Calculated properties

compound & symmetry & method & remark & result \\
\hline
Bi2HgInAs2 & Pm & DFT-r2SCAN & - & density of states within about 0.2 eV of the Fermi level 0.403 states/eV per atom \\
Al4ZnSb4S & R3m & OFR2 & - & calculated band gap 0.5 eV \\
Cu3Au2Ba & P6/mmm & PET-OMat-S (machine-learned potential) & - & volume 20 Å³/atom \\
Sc3YGe4 & Cm & DFT (LDA) & doubtful: it includes the strain energy of another functional's geometry & energy of mixing from ScGe and YGe in the Cmcm structure 25.04 meV/atom \\